DFT results

[ωB97M-V//PBE0-D3(BJ)] gas-phase reaction GeHF3 → GeF3 + H: bond dissociation enthalpy (BDE) at 298 K = 353.2 kJ/mol, ΔG_rxn at 298 K and 1 bar = 317 kJ/mol, ΔG_rxn at 500 K and 1 bar = 292 kJ/mol, ΔG_rxn at 700 K and 1 bar = 267 kJ/mol
[r2SCAN-D4//PBE0-D3(BJ)] gas-phase reaction La(allyl)3 → La(allyl)2 + allyl (remark: not checked against measurements): bond dissociation enthalpy (BDE) at 298 K = 267.5 kJ/mol
[PBE0-D3(BJ)] gas-phase reaction ReCp(CO)2(OH2) → ReCp(CO)2 + H2O (remark: not checked against measurements): bond dissociation enthalpy (BDE) at 298 K = 96.6 kJ/mol, entropy of reaction, ΔS_rxn (T = 298 K, P = 1 bar) = 141 J/(mol K)
[r2SCAN-D4//PBE0-D3(BJ)] gas-phase reaction LaF3 → LaF2 + F (remark: not checked against measurements): bond dissociation enthalpy (BDE) at 298 K = 647.8 kJ/mol
[ωB97M(2)//PBE0-D3(BJ)] gas-phase reaction GaCl3(thf) → GaCl3 + THF, thf: tetrahydrofuran (remark: this method missed its lab check): bond dissociation enthalpy (BDE) at 298 K = 120.0 kJ/mol
[ωB97M-V//PBE0-D3(BJ)] gas-phase reaction In(NEtMe)3 → In(NEtMe)2 + NEtMe (remark: not checked against measurements): bond dissociation enthalpy (BDE) at 298 K = 234.5 kJ/mol, ΔG_rxn at 298 K and 1 bar = 174 kJ/mol, ΔG_rxn at 500 K and 1 bar = 131 kJ/mol, ΔG_rxn at 700 K and 1 bar = 90 kJ/mol
[CCSD(T)//PBE0-D3(BJ)] gas-phase reaction FeCp(SiH3)(CO)2 → FeCp(CO)2 + SiH3 (remark: not checked against measurements; a large T1 diagnostic): bond dissociation enthalpy (BDE) at 298 K = 272.3 kJ/mol
[r2SCAN-D4//PBE0-D3(BJ)] gas-phase reaction B(CF3)Cl2 → BCl2 + CF3 (remark: not checked against measurements): bond dissociation enthalpy (BDE) at 298 K = 382.2 kJ/mol
[PBE0-D3(BJ)] gas-phase reaction V(tBu)4 → V(tBu)3 + tBu: bond dissociation enthalpy (BDE) at 298 K = 127.8 kJ/mol, entropy of reaction, ΔS_rxn (T = 298 K, P = 1 bar) = 238 J/(mol K)
[r2SCAN-D4//PBE0-D3(BJ)] the gas-phase reaction TiCl3(OH) → TiCl3 + OH (remark: not checked against measurements): bond dissociation enthalpy (BDE) at 298 K = 444.2 kJ/mol
[CCSD(T)//PBE0-D3(BJ)] gas-phase reaction P(OH) → P + OH (remark: not checked against measurements): bond dissociation enthalpy (BDE) at 298 K = 351.0 kJ/mol
[CCSD(T)//PBE0-D3(BJ)] gas-phase reaction SeMe(CF3) → SeMe + CF3: bond dissociation enthalpy (BDE) at 298 K = 271.2 kJ/mol
[r2SCAN-D4//PBE0-D3(BJ)] the gas-phase reaction NbCl4(OH) → NbCl4 + OH (remark: not checked against measurements): bond dissociation enthalpy (BDE) at 298 K = 356.9 kJ/mol
[ωB97M(2)//PBE0-D3(BJ)] gas-phase reaction GaH2(NMe2) → GaH2 + NMe2 (remark: not checked against measurements): bond dissociation enthalpy (BDE) at 298 K = 348.4 kJ/mol
[ωB97M(2)//PBE0-D3(BJ)] gas-phase reaction SbCl2(NH2) → SbCl2 + NH2 (remark: not checked against measurements): bond dissociation enthalpy (BDE) at 298 K = 289.6 kJ/mol
[r2SCAN-D4//PBE0-D3(BJ)] gas-phase reaction Co(guan)2 → Co(guan) + guan, guan: N,N'-diisopropyl-2-dimethylamidoguanidinato (remark: not checked against measurements; a ground state's spin is unsure): bond dissociation enthalpy (BDE) at 298 K = 394.7 kJ/mol